DFT results

At the GGA-PBE level, Rh2Cu [I4/mcm] shows a calculated density of 10.74 g/cm³, an average nearest-neighbor distance of 2.453 Å, a lattice constant a of 6.026 Å, a length of lattice vector c of 4.587 Å and a Rh-site bond length averaged over the 5 nearest neighbours of 2.562 Å.
According to GGA-PBEsol, Ba2TiNbO6 [P4/mmm] has a calculated density of 6.457 g/cm³, an average nearest-neighbor distance of 2.174 Å, a lattice constant a of 4.038 Å, a length of lattice vector c of 8.065 Å and a Nb-site bond length averaged over the 6 nearest neighbours of 2.018 Å.
According to GGA-PBEsol, Y2PbSnO6 [R32] has a calculated density of 6.678 g/cm³, an average nearest-neighbor distance of 2.097 Å, a lattice constant a of 5.895 Å, a length of lattice vector c of 14.87 Å and a Sn-site bond length averaged over the 3 nearest neighbours of 1.956 Å.
According to PBE+D3(BJ), VPd2Te4Se2 [P3m1] has a calculated density of 7.604 g/cm³, an average nearest-neighbor distance of 2.636 Å, a lattice constant a of 3.853 Å, a length of lattice vector c of 15.83 Å and a V-site bond length averaged over the 6 nearest neighbours of 2.723 Å.